When wurtzite GaN doped with 4.17% Yb on the cation sites (zero external stress, single Ga46Yb2N48 SQS cell, lowest-lying free (unconstrained) switching path found, 48-f.u. cell) is calculated with DFT (LDA) (remark: not checked against measurements), the switching barrier is 114.7 meV per formula unit.
We ran DFT-PBEsol on N-doped Pca2₁ ZrO2 with N substituting on 3.12% of the anion sublattice and compensating O vacancies on 1.56% of O sites (crossing pathway (O through the cation planes, via Pbcm), uniform ferroelectric switching in a Zr32O61N2 supercell at zero stress) (remark: not checked against measurements) and found that its switching barrier is 147.6 meV per formula unit, its energy of the reversed state relative to the start, with the dopants left in place is 16.8 meV per formula unit and its spontaneous polarization (half the charge switched along c) is 66.3 μC/cm².
When Lu,Ta-codoped polar orthorhombic Hf0.5Zr0.5O2 (Pca2₁) with 6.25% Lu and 6.25% Ta on the cation sites (fully relaxed, one Hf14Zr14Lu2Ta2O64 SQS, uniform shift-across (SA) switching path through Pbcm, O passing through the cation planes) is calculated with HSE06 on r2SCAN+rVV10 geometries (remark: not checked against measurements), the switching barrier is 177.6 meV per formula unit.
When wurtzite AlN doped with 8.33% In on the cation sites (Al44In4N48 SQS (one configuration), (0001) film strained biaxially by -3%, homogeneous +P to -P or reverse switching through the layered hexagonal structure) is calculated with DFT (r2SCAN) (remark: not checked against measurements), the switching barrier is 722.3 meV per formula unit, the energy of the reversed state relative to the start, with the dopants left in place is 0.1 meV per formula unit and the spontaneous polarization (half the charge switched along c) is 146.7 μC/cm².
When wurtzite Al0.67Sc0.33N with Zn on 18.8% of the cation sites and compensating vacancies on 6.25% of the N sites (zero stress, single Al23Sc16Zn9N45 SQS, homogeneous polarization switching via the nonpolar h-BN-like phase) is calculated with HSE06 on r2SCAN+rVV10 geometries (remark: not checked against measurements), the switching barrier is 44.7 meV per formula unit.
When orthorhombic Pca2₁ HfO2 ((101) film, biaxial strain ε = -1%, uniform switching, spacer layer becoming polar and polar layer becoming spacer) is calculated with DFT-PBEsol (remark: not checked against measurements), the switching barrier is 59.3 meV per formula unit and the spontaneous polarization (half the charge switched along c) is 56.4 μC/cm².
We ran DFT-PBEsol on Ti-substituted Pca2₁ ZrO2, 6.25% of cation sites (σ = 0, one Zr30Ti2O64 SQS supercell, coherent polarization reversal with polar/spacer layer exchange) (remark: not checked against measurements; another path to the same state is lower) and found that its switching barrier is 85.2 meV per formula unit.
When the polar Pca2₁ phase of ZrO2 with 3.12 cat.% Nb and N on 1.56% of anion sites (σ = 0, one Zr31NbO63N SQS supercell, coherent polarization reversal with polar/spacer layer exchange) is calculated with HSE06 on r2SCAN+rVV10 geometries (remark: not checked against measurements; the band's highest image may be no saddle; may be too low, as this method's own top may lie elsewhere; another path to the same state is lower), the switching barrier is 39.3 meV per formula unit.
We ran DFT (LDA) on wurtzite AlN doped with 50% Lu on the cation sites (zero stress, single Al24Lu24N48 SQS, homogeneous polarization switching via the nonpolar h-BN-like phase) (remark: not checked against measurements) and found that its switching barrier is 77.5 meV per formula unit, its energy of the reversed state relative to the start, with the dopants left in place is 3.7 meV per formula unit and its spontaneous polarization (half the charge switched along c) is 88.3 μC/cm².
When wurtzite AlN alloyed with Zn and Si at 8.33% and 8.33% of the cation sites, respectively ((0001) thin film, 0% epitaxial strain, one Al40Zn4Si4N48 SQS supercell, lowest unconstrained path found for ferroelectric switching of 48 f.u.) is calculated with r2SCAN+rVV10 (remark: not checked against measurements), the switching barrier is 90.7 meV per formula unit.
We ran r2SCAN+rVV10 on wurtzite ZnO alloyed with Li and B at 16.7% and 16.7% of the cation sites, respectively (zero external stress, single Zn32Li8B8O48 SQS cell, lowest-lying free (unconstrained) switching path found, 48-f.u. cell) (remark: not checked against measurements) and found that its switching barrier is 67.2 meV per formula unit.
We ran DFT (r2SCAN) on polar orthorhombic (Pca21) HfO2 with Y on 6.25% of the cation sites, Ti on 3.12% of the cation sites and compensating vacancies on 1.56% of the O sites (stress-free, one quasi-random Hf29Y2TiO63 cell, lowest unconstrained path found for polarization reversal in 32 formula units) (remark: not checked against measurements) and found that its switching barrier is 38.0 meV per formula unit.